Simulation summary

When Mo(CO)6 adsorbed on amorphous HfO2 with 6.7 OH/nm² (cell footprint 1.19 nm², gas pressure set to 10 Pa) is calculated with transition-state theory on ωB97M-V//r2SCAN+rVV10 (remark: not checked against measurements; one patch of a glass that a learned potential made), the base-10 logarithm of the equilibrium fractional coverage of the intact adsorbate at 250 °C, without reactions is -6.0.
We ran transition-state theory on r2SCAN+rVV10 on Ge2H6 adsorbed on methylated amorphous SiO2 (a model of SiOCH), with 2.8 Si-CH3 and 1.4 OH per nm² (1.45 nm² cell, gas at 10 Pa) (remark: not checked against measurements; one patch of a glass that a learned potential made; the slab may have a lower form) and found that its base-10 logarithm of the equilibrium fractional coverage of the intact adsorbate at 250 °C, without reactions is -8.4.
We ran transition-state theory on rev-vdW-DF2//r2SCAN+rVV10 on tetrakis(dimethylamido)hafnium adsorbed on a full inhibitor layer of (dimethylamino)trimethylsilane (bound by SiMe3(NMe2) + H* → SiC3H9* + C2H7N; 2.7 per nm²), less one molecule per cell, on amorphous Al2O3 with 7.2 OH per nm² (1.11 nm² cell, gas at 10 Pa) (remark: not checked against measurements; one patch of a glass that a learned potential made; the slab has a lower form; with estimated vibrations) and found that its base-10 logarithm of the equilibrium fractional coverage of the intact adsorbate at 250 °C, without reactions is -7.3.
When tris(dimethylamino)silane adsorbed on W(110) (clean surface) (cell footprint 1.13 nm², gas pressure set to 10 Pa) is calculated with transition-state theory on rev-vdW-DF2//r2SCAN+rVV10 (remark: this method missed its lab check on desorption), the base-10 logarithm of the equilibrium fractional coverage of the intact adsorbate at 250 °C, without reactions is -0.2.
When (2,4-dimethylpentadienyl)(ethylcyclopentadienyl)ruthenium adsorbed on a full inhibitor layer of trimethoxy(propyl)silane (bound by Si(nPr)(OMe)3 → SiC6H15O3* + ½ H2; 1.9 per nm²), less one molecule per cell, on Ru(0001) (clean surface) (cell footprint 1.57 nm², gas pressure set to 10 Pa) is calculated with transition-state theory on rev-vdW-DF2//r2SCAN+rVV10 (remark: not checked against measurements; with estimated vibrations), the base-10 logarithm of the equilibrium fractional coverage of the intact adsorbate at 250 °C, without reactions is -3.6.
We ran transition-state theory on optB88-vdW//r2SCAN+rVV10 on BCl3 adsorbed on a-Si2N2O with mixed termination (1.7 NH2 + 3.4 OH + 3.4 NH per nm²) (cell footprint 1.18 nm², gas pressure set to 10 Pa) (remark: not checked against measurements; includes a surface proton's move; one patch of a glass that a learned potential made; the slab has a lower form) and found that its base-10 logarithm of the equilibrium fractional coverage of the intact adsorbate at 250 °C, without reactions is -0.1.
We ran transition-state theory on r2SCAN+rVV10 on butanal adsorbed on clean TiN(100) surface (cell footprint 1.16 nm², gas pressure set to 10 Pa) (remark: not checked against measurements) and found that its base-10 logarithm of the equilibrium fractional coverage of the intact adsorbate at 250 °C, without reactions is -0.1.
When tricarbonyl(trimethylenemethane)ruthenium adsorbed on a full inhibitor layer of butanoic acid (bound by nPrCOOH + NH2* → C4H7O2* + NH3; 4.3 per nm²) on amorphous Si3N4 with 4.3 NH2 and 4.3 NH per 100 Å² of surface (cell footprint 1.16 nm², gas pressure set to 10 Pa) is calculated with transition-state theory on r2SCAN+rVV10 (remark: not checked against measurements; one patch of a glass that a learned potential made; the slab has a lower form; with estimated vibrations), the base-10 logarithm of the equilibrium fractional coverage of the intact adsorbate at 250 °C, without reactions is -9.1.